Calculated properties

compound; space group; functional; bulk modulus [GPa]
SrRh2Zn2; I4/mmm; r2SCAN; 91
Y2PdIn8; P4/mmm; r2SCAN; 67
Sc4Co2Ag; R-3m; r2SCAN; 77
Sr2Au3InGe4; P-4m2; r2SCAN; 75
LaMg12; I4/mmm; r2SCAN; 40
Ba2Gd(BO3)2Cl; P21/m; r2SCAN; 74
C5H5AgN2O2; P21/c; r²SCAN+rVV10; 30
Ti2FeCo; Fm-3m; r2SCAN; 150
CsRe3O6F10; P-1; r2SCAN; 10
BaTe2F10; C2/c; r²SCAN+rVV10; 35
BaMg9Zn2; I41/amd; r2SCAN; 38
BaNd2CuO5; P4/mbm; r2SCAN; 134
YIrSi2; Immm; r2SCAN; 148
Pd3Pt2; I4/mmm; r2SCAN; 215
LaSc3Au2; Pmc21; r2SCAN; 71
MoOF; C2/m; r²SCAN+U+rVV10; 67